DFT results

formula, space group, theory, remark, mean electron mass [electron masses]
InGa2Al3P6, P-4m2, PBEsol+D3, doubtful, 0.39
monoclinic BiCuMgK3O6, "C2, monoclinic", DFT-PBEsol, doubtful: the gap is so narrow that the bands may be inverted, 2.99
orthorhombic Cd2MgBeTe2Se2, "Cmm2, orthorhombic", DFT-PBEsol, -, 0.13
orthorhombic Ti3ZrN4O2, "Amm2, orthorhombic", DFT (LDA), doubtful, 0.26
tetragonal magnesium gallium selenide (MgGa2Se4), "P-42m, tetragonal", r2SCAN-L, -, 0.18
orthorhombic Sc4S3O4, "Amm2, orthorhombic", DFT-PBEsol, doubtful, 0.29
monoclinic PbSnMg2S2Se2, "Cm, monoclinic", DFT-PBEsol, doubtful, 0.33
orthorhombic strontium magnesium oxide (Sr2Mg3O5), "Immm, orthorhombic", DFT-r2SCAN, -, 0.46
monoclinic lithium silver aluminum oxide (LiAg2Al3O6), "C2/m, monoclinic", DFT-PBEsol, -, 0.59
rhombohedral vanadium tungsten oxide (V2W2O11), "R-3m, rhombohedral", r2SCAN+D3(BJ), -, 0.69
rhombohedral SrAsH, "R3m, rhombohedral", PBEsol+D3, -, 0.32
triclinic copper niobium vanadium oxide (CuNbVO6), "P1, triclinic", PBEsol+U, doubtful, 3.80
trigonal scandium aluminum oxide (Sc3AlO6), "P-3m1, trigonal", DFT-r2SCAN, -, 0.77
orthorhombic PbGe2S6, "Fdd2, orthorhombic", DFT-r2SCAN, doubtful, 1.21
hexagonal YHBr2, "P6_3/mmc, hexagonal", LDA+U, -, 0.93
triclinic SrAs2SeS3, "P1, triclinic", DFT-r2SCAN, -, 0.39